DFT results

CdSn3TeSSe2 (Amm2), on the lattice of CdZn3TeSSe2 | DFT-HSE06 | theoretical bandgap 0.00 eV